At the r²SCAN+rVV10 level, the etch step (*Si)(*SiH)2SiH + Cl2(g) → (*SiH)2SiHCl + *SiCl (Cl2 breaking the Si-Si back bond) on H/Si(110) at a coverage of one H on every top-layer Si atom (cell area 1.25 nm²) shows a new Si-Cl bond length in the product, shorter of two of 2.08 angstrom and a product Si-Cl bond length, longer of two newly formed bonds of 2.10 angstrom.